Task: estimate the r2SCAN, harmonic result for NaSrBrCl2 (space group P6_3mc).
Answer: r2SCAN-calculated lowest optical vibrational frequency at Γ (minus sign for imaginary modes) 32 cm^-1, r2SCAN maximum zone-center phonon frequency without the nonanalytic correction 247 cm^-1, lowest r2SCAN vibrational frequency among modes that double the unit cell (negative for an imaginary mode) 20 cm^-1 and upper limit of the r2SCAN phonon spectrum 248 cm^-1